DFT results

Q: What does r2SCAN+rVV10 give for a single W adatom on 1.5% biaxially tensile-strained Cu(110) (remark: the adatom is metastable, as it's lower once it enters or rearranges the surface; functionals disagree on its spin)?
A: The energy change on exchange with a top-layer atom is -0.910 eV.